Simulation summary

crystal	symmetry	case	functional	remark	result
VSn₃O₈	P2, monoclinic	-	DFT-PBEsol	-	volume 11.4 Å³ per atom
CoRu	Pm3̄m, cubic	-	DFT-r2SCAN	doubtful	volume 13.2 Å³ per atom
GdOBr	P4/nmm	-3% biaxial strain in the (001) plane	SevenNet-l3i5+D3(BJ) (machine-learned potential)	-	volume 20.2 Å³ per atom
Al4NP3	R3m	on the lattice of Ga4NP3	DFT-PBE	-	bulk modulus 85 GPa